DFT results

HSE predicts that O interstitial in an amorphous In-Ga mixed oxide (In:Ga = 2:1 by moles of metal) (at a site where it rests at charge 0 as a peroxide ion, with O bonded to In at 2.10 Å, In at 2.12 Å, and O bonded to In at 2.27 Å, In at 2.33 Å) (remark: a learned potential made the glass; not checked against measurements, and a related check on crystals missed; a single hole may be bound too weakly; one site in one model) has an effective electron correlation energy (U) of -0.94 eV.

r²SCAN predicts that the P-doped Σ9 (221)[1-10] symmetric tilt grain boundary in fcc Rh (interstitial, 2.31 solute atoms per nm²) has a min. P-Rh interatomic distance, d_min of 2.22 Å, a Bader charge q_B of the P impurity of 0.15 e and an additional expansion perpendicular to the boundary plane vs. the clean boundary of 0.24 Å.

optB86b-vdW predicts that an antiparallel bilayer of ZrSe2 sliding from AbC AcB to AbC BaC stacking (under a vertical pressure of 8 GPa, sites lettered from the bottom, anions in capitals) (remark: not checked against measurements; sensitive to the choice of valence shells) has a potential energy barrier for sliding one layer over the other of 59.45 meV per unit cell, a barrier height per unit area along the sliding path of 4.848 meV/Å^2 and a maximum shear stress along the interlayer sliding path of 1114 MPa.

PBE0-D3(BJ) gives gaseous B(iPr)3 a d(B-C), centre to ligand of 1.580 Å, a q(B) of the central atom, IAO of 0.37 e and a net atomic charge of the central boron atom by Bader partitioning of 1.96 e.

r2SCAN+rVV10//rev-vdW-DF2 gives Al(N(CH3)2)Cl2(ads) on NiAl(110) terminated by a mixed Al/Ni layer (remark: the same calculation in rev-vdW-DF2 missed its lab check on binding energies) a ΔG_ads (harmonic approximation, 200 °C, 10 Pa) of -0.94 eV, a ΔG_ads (harmonic approximation, 300 °C, 10 Pa) of -0.65 eV and a ΔG_ads (harmonic approximation, 400 °C, 10 Pa) of -0.37 eV.

transition-state theory on CCSD(T)//PBE0-D3(BJ) predicts that the gas-phase reaction AlCl2(NEt2) → AlHCl2 + EtN=CHMe (remark: not checked against measurements; the saddle lies below the separated products) has a log10 of the high-pressure-limit unimolecular rate constant k∞ in s⁻¹ at 200 °C of -3.3, a log10 of the high-pressure-limit unimolecular rate constant k∞ in s⁻¹ at 300 °C of -0.4 and a log10 of the high-pressure-limit unimolecular rate constant k∞ in s⁻¹ at 400 °C of 1.7.

ωB97X-D3(BJ) gives gaseous Si(SiH3)⁻ (triplet, anion of: (silyl)silicon) a R_Si–Si of 2.341 Å.

B2GP-PLYP-D3(BJ)//ωB97X-D3(BJ) predicts that the gas-phase dissociative electron attachment e⁻ + HNsBu2 → NsBu2 + H⁻ (parent molecule: di-sec-butylamine) (remark: not checked against measurements) has a thermochemical threshold at 0 K of 3.33 eV.

ωB97M-V//PBE0-D3(BJ) predicts that the gas-phase reaction Mn(MeCp)(CO)3 + HF → MnF(CO)3 + MeCpH (remark: not checked against measurements; unsure, as CCSD(T) disagrees) has an enthalpy of reaction at 298 K of 178.9 kJ/mol, a Gibbs free energy of reaction at 298 K and 1 bar of 162 kJ/mol, a Gibbs free energy of reaction at 500 K and 1 bar of 151 kJ/mol and a Gibbs free energy of reaction at 700 K and 1 bar of 140 kJ/mol.

RPBE//rev-vdW-DF2 gives the decomposition step of surface-bound cyclic CH(CH2CH3)CH2CH2CH2CH2 to cyclic C(CH2CH3)CH2CH2CH2CH2 plus adsorbed H on Ir(211) (remark: not checked against measurements) a ΔE_r (each adsorbed species calculated separately) of -0.19 eV.

HISS predicts that the nitrogen-on-oxygen substitutional defect in InGaZnO4 (amorphous, 3 K/ps cooling) (at an O site originally bonded to In at 2.06 Å, In at 2.09 Å, In at 2.10 Å) (remark: a learned potential made the glass; not checked against measurements, and a related check on crystals missed; a single hole may be bound too weakly; one site in one model) has a transition level ε(0/+1) measured down from the CBM of 1.79 eV, a transition level ε(-1/0) measured down from the CBM of 0.58 eV, a transition level ε(0/+1) measured from the VBM of 1.77 eV and a transition level ε(-1/0) measured from the VBM of 2.98 eV.

r2SCAN+rVV10//rev-vdW-DF2 gives CH2NH2* → CH2* + NH2* on Si-terminated TaSi2(10-12) (remark: the same calculation in rev-vdW-DF2 missed its lab check) an activation barrier relative to the adsorbed reactant of 1.32 eV.

r2SCAN+rVV10 predicts that a surface Mo atom (bonded to 10 Mo, and to C and O of the adsorbate; 0.1 Å above the adsorbate-free surface's top heavy atom; one of 2 alike) beside intact adsorbed CO on clean Mo(110) surface (coverage 0.89 per nm²) has a Mo-Mo bond length (min) of 2.66 Å, a longest Mo–Mo bond of 3.16 Å, a surface–adsorbate Mo–C bond length of 2.28 Å and a surface–adsorbate Mo–O bond length of 2.29 Å.

transition-state theory on r2SCAN+rVV10 gives the reaction Hf(NMe2)4 → Hf(NMe2)3* + NMe2* (Hf(NMe2)4 = tetrakis(dimethylamido)hafnium) at a full inhibitor layer of butanoic acid (bound by nPrCOOH → C4H7O2* + ½ H2; 6.3 per nm²), less one molecule per cell, on clean Ru(0001) surface (1.57 nm² cell, gas at 10 Pa) (remark: not checked against measurements; from a constrained structure, not a true saddle; the final products' energy is unknown; with estimated vibrations) a lg(r_net / s⁻¹) per site, competing pathways excluded, T = 150 °C of -52.2, a lg(r_net / s⁻¹) per site, competing pathways excluded, T = 250 °C of -43.5 and a lg(r_net / s⁻¹) per site, competing pathways excluded, T = 350 °C of -37.6.

PBE0-D4//rev-vdW-DF2 predicts that solid Al(PMe3)Cl3 (molecular crystal, space group P21/m, 2 formula units per primitive cell) (remark: the same calculation in rev-vdW-DF2 missed its lab check on differences between like compounds; melting and decomposition are ignored; this method overstates metal-organics' vapor pressures, on average over tenfold) has a vapour pressure at 25 °C expressed as log₁₀(p/Pa) of -1.9, a vapour pressure at 75 °C expressed as log₁₀(p/Pa) of 0.6, a vapour pressure at 125 °C expressed as log₁₀(p/Pa) of 2.5, a vapour pressure at 175 °C expressed as log₁₀(p/Pa) of 3.9 and a temperature at which the vapour pressure of the solid reaches 1 Torr of 388 K.

r2SCAN+rVV10 predicts that tetragonal (P42/nmc) HfO2 with La on 6.25% of the cation sites, Al on 6.25% of the cation sites and compensating vacancies on 3.12% of the O sites (stress-free, one quasi-random Hf28La2Al2O62 cell) (remark: this method missed its lab check; the tetragonal cell is distorted, and is tetragonal only on average) has a mean static k value at fixed strain of 25.2, an ε_min^S (static, smallest principal value) of 22.8, a middle eigenvalue of the static dielectric tensor at fixed strain of 25.6 and a largest principal static dielectric constant at fixed strain of 27.3.

HSE predicts that H interstitial (H_i) near the interface, o-Hf0.5Zr0.5O2(100) on a-Al2O3 (2.5 Å into the amorphous Al2O3 from interface 2, bonded to 1 O at charge +1, bonded to 2 Al at charge -1) (remark: one site in one model; this method missed its lab check) has an isotropic HFCC (1H) of the atom with the largest spin population, charge state 0 of 1114.8 MHz.

HSE06 on r2SCAN+rVV10 geometries gives a free-standing (100) film of 6 cation layers cut from polar orthorhombic (Pca21) ZrO2 (polar axis c, with 1 × (O replaced by 2 F) on each face per 26 Å² cell) (remark: not checked against measurements) a γ_surf (mean of both faces, relative to the crystal and free HF and H2O at 0 K) of -0.12 J/m2, a formation energy relative to bulk monoclinic P21/c and gas-phase HF and H2O at 0 K of 29.2 meV per cation, a bulk energy of the parent phase with respect to monoclinic P21/c bulk of 62.7 meV per cation, a reaction energy ΔE_r of the pristine film with HF, releasing H2O, per O replaced by 2 F (negative if favourable) of -2.407 eV, an abs(E_vac(top face) − E_vac(bottom face)) of 0.00 eV and an ionization potential change ΔI compared with the bare slab (bulk valence band top to vacuum level, both faces averaged) of 0.44 eV.

a collision-limit estimate on CCSD(T)//PBE0-D3(BJ) predicts that the gas-phase reaction Y(allyl)3 → Y(allyl)2 + allyl (remark: not checked against measurements; the program warned about an electronic state) has an upper bound on log10(k∞/s⁻¹) at 200 °C of -14.4, an upper bound on log10(k∞/s⁻¹) at 300 °C of -8.4 and an upper bound on log10(k∞/s⁻¹) at 400 °C of -4.2.

rev-vdW-DF2//r2SCAN+rVV10 predicts that the reaction 1/2 I2(g) → I(surface) on initially unpassivated platinum (111) surface with iodine adsorbed to an areal density of 7.5 atoms/nm² (0.80 nm² cell) (remark: r2SCAN+rVV10 missed its lab check; a rebuilt layer, which a real surface needn't reach; r2SCAN+rVV10's magnetism here may be an artefact) has an average reaction energy from zero to this coverage of -1.24 eV and an average reaction energy from 5.0 per nm² to this coverage of -0.45 eV.

transition-state theory on r2SCAN+rVV10 predicts that RuO4 adsorbed on a full inhibitor layer of pyrrole (bound by pyrrole → C4H4N* + ½ H2; 4.0 per nm²) on clean Cu(111) surface (1.48 nm² cell) (remark: not checked against measurements; with estimated vibrations) has an Arrhenius parameter E_a of molecular desorption at 250 °C of 3.29 eV, a log10 of the desorption prefactor of the molecularly adsorbed species in s⁻¹ at 250 °C of 17.0, a lg(k_des/s⁻¹), molecular desorption, T = 150 °C of -22.2, a lg(k_des/s⁻¹), molecular desorption, T = 250 °C of -14.7 and a lg(k_des/s⁻¹), molecular desorption, T = 350 °C of -9.6.

rev-vdW-DF2//r2SCAN+rVV10 gives the reaction Ru(EtCp)(dmpd) → C14H19Ru* + H* (by C-H scission, on the surface's metal atoms; Ru(EtCp)(dmpd) = (2,4-dimethylpentadienyl)(ethylcyclopentadienyl)ruthenium) on pristine TiN(100) (1.16 nm² cell) (remark: not checked against measurements) an energy of the adsorbed products relative to the separated reactants of -0.23 eV.

transition-state theory on r2SCAN+rVV10 gives the reaction [C6H5O]* + MoO2Cl2 → Cl* + [C6H5O]MoO2Cl at a full inhibitor layer of phenol (bound by phenol + OH* → C6H5O* + H2O; 3.6 per nm²) on a-Al2O3 (7.2 OH/nm²) (1.11 nm² cell, gas at 10 Pa) (remark: not checked against measurements; from a constrained structure, not a true saddle; one patch of a glass that a learned potential made; the products lie above the transition state; the slab has a lower form; with estimated vibrations) a lg(r_net / s⁻¹) per site, competing pathways excluded, T = 250 °C of -2.9, a lg(r_net / s⁻¹) per site, competing pathways excluded, T = 400 °C of -2.5 and a lg(r_net / s⁻¹) per site, competing pathways excluded, T = 550 °C of -2.2.

r²SCAN gives an O atom (of a hydroxyl; neighbours In at 2.14 Å (which has 6 O), In at 2.20 Å (6 O); H at 0.983 Å; 0.98 Å from the defect) at interstitial H (charge -1; as a hydroxyl; nearest metals Zn at 2.5 Å, In at 2.5 Å, In at 2.5 Å, In at 2.7 Å and Zn at 2.9 Å) in non-crystalline In–Ga–Zn oxide with [In]:[Ga]:[Zn] = 4:2:3 (remark: not checked against measurements; a learned potential made the glass; it may ionize in a larger cell; metals trap two of the electrons, and in HSE06 such forms are almost never as stable as charge +1; without the cell's charged background, about 0.2 eV higher per unit of positive charge; with the core hole its sign may differ) an initial-state O 1s core-level binding energy shift relative to the O average in the defect-free film of 0.72 eV and an initial-state O 1s core-level shift (CLS) from the same atom's binding energy in the pristine structure of 0.82 eV.

B2GP-PLYP-D3(BJ)//ωB97X-D3(BJ) predicts that the process MoH(CO)2(g) + e⁻ → Mo(CO)2(g) + H⁺(g) + 2e⁻ (remark: not checked against measurements; a ground state's spin is unsure) has a thermochemical threshold at 0 K of 16.30 eV.

RPBE on r2SCAN+rVV10 geometries predicts that one Ag atom on a free-standing 1H-MoSe2 monolayer with a top-bottom Se vacancy pair at the closest possible separation (remark: the same calculation in r2SCAN+rVV10 missed its lab check) has a −ΔE_ads at the most stable site, relative to the free atom of 1.33 eV, an energy of the transition state for crossing the sheet, with the free atom as zero of 1.73 eV, an energy relative to an adatom on the pristine sheet at its deepest site of -1.16 eV and an energy relative to an adatom on the pristine sheet at the transition state for passing through of 1.89 eV.

r2SCAN+rVV10 gives Ca/Ge co-doped zinc-blende AlN (12.5% Ca and 12.5% Ge, as fractions of cation sites) (stress-free, one quasi-random Al36Ca6Ge6N48 cell) an average Bader charge of Al of 2.49 e, an average Bader charge of Ge of 2.01 e, an average Bader charge of Ca of 1.42 e and an average Bader charge of N of -2.29 e.

HSE gives Ag on Si's site in alpha-quartz SiO2 (P3221) (with the pure elements as reservoirs) (remark: not checked against measurements) a defect formation energy at the valence band maximum (q = -3) of 27.09 eV.

detailed balance with unit sticking on RPBE//rev-vdW-DF2 predicts that CH3CCH on the Si-terminated (111) surface of NiSi2 (remark: the same calculation in rev-vdW-DF2 missed its lab check on binding energies) has a desorption rate constant at 200 °C, log10(k/s⁻¹) of 8.3, a desorption rate constant at 300 °C, log10(k/s⁻¹) of 9.9 and a desorption rate constant at 400 °C, log10(k/s⁻¹) of 11.0.

r2SCAN+rVV10 gives (dimethylamino)trimethylsilane adsorbed on hydroxylated rutile SnO2(110), with 4.7 terminal OH and 4.7 bridging OH per nm² (1.29 nm² cell) (remark: not checked against measurements; a lower, reacted state exists; sensitive to the slab's thickness) a molecular adsorption energy (negative if bound) of -0.79 eV.

r²SCAN predicts that Mg-for-Al substitution in the Mo(110)/a-Al2O3/Mo(110) stack (excess O: 6.2 nm⁻²) (2.5 Å from the electrode's outer plane at interface 1, at a site bonded to 5 O, 8.9×10¹³ per cm²) (remark: one site in one model; only its sign was checked against measurements) has a ΔΦ_B,n (> 0 when the effective work function increases) of 0.33 eV.

r²SCAN gives the Au_Sc defect in intermetallic Al3Sc (Pm-3m, no. 221) a Bader charge on Au of -2.38 e, an atomic magnetic moment of gold of 0.0 Bohr magnetons, a trace of the relaxation volume tensor of 3.0 Å3 and a closest Au-Al contact of 2.57 Å.